Calculations on chain-C6 adsorbed on Rh(211) (chain-C6: a chain of bare carbon atoms) with RPBE//rev-vdW-DF2 (remark: the same calculation in rev-vdW-DF2 missed its lab check) yield a formation energy (against CH4(g) and H2(g)) of 11.02 eV.
With RPBE//rev-vdW-DF2, we obtain for the cyclic surface species cyclo[CCCH$_{2}$CHCHCHCHCH] on the mixed aluminum/iridium-terminated IrAl(110) face (remark: the same calculation in rev-vdW-DF2 missed its lab check) a formation energy (against CH4(g) and H2(g)) of 10.91 eV.
With rev-vdW-DF2, we obtain for adsorbed C2 on Co(0001) (remark: this method missed its lab check) a formation energy (against CH4(g) and H2(g)) of 3.39 eV.
With RPBE//rev-vdW-DF2, we obtain for adsorbed HCO on Mo(111) (remark: the same calculation in rev-vdW-DF2 missed its lab check) a formation energy (against CH4(g), H2O(g) and H2(g)) of 1.39 eV.